Compound	Symmetry	Case	Functional	Result
Mg2Cs3F7	I4/mmm, #139	-	HSE06 hybrid DFT	net magnetic moment 0.00 μB/atom
CsTl2Br2Cl	I4/mmm	-	r2SCAN meta-GGA	volume 39.2 Å³/atom
ZnTiSc2N	P4/mmm, #123	-	r2SCAN meta-GGA	shear modulus 101 GPa; Young's modulus 241 GPa
V3WMn8Al2Si2	P4/mmm	-	r2SCAN meta-GGA	largest atomic moment 3.30 μB; magnetisation 1.01 T; size of the spin polarisation at Fermi level 55 %
SnPd2Na2	R-3m, #166	-	r2SCAN meta-GGA	density 6.15 g/cm³; cohesive energy 3.07 eV/atom; states at Fermi level 0.381 per eV per atom
Bi4SnPbCs4	I222, #23	-	HSE06 hybrid DFT	computed band gap 0.68 eV
KNaNbOF5	P4/nmm	-	r²SCAN+rVV10	bulk modulus 38 GPa
Al3Hf3C5	P6_3/mmc, #194	-	r2SCAN meta-GGA	formation energy -0.71 eV/atom
MoTeSe	P-6m2, #187	gap: HSE06, wavelength: 589, thickness: 500	r²SCAN+rVV10 with independent particles and HSE06's gap	electronic permittivity by independent particles 14.83
SnFe2S4	I4, #79	-	r2SCAN meta-GGA	net magnetic moment 0.00 μB/atom
LiAlS2	P41212	-	r²SCANh	volume 20.5 Å³/atom
BaCuO2 (barium cuprate)	Pnma, #62	-	r2SCAN meta-GGA	net magnetic moment 0.00 μB/atom